DFT (r2SCAN) gives LiTaO2 [P63/mmc] a volume of 9 A^3/atom.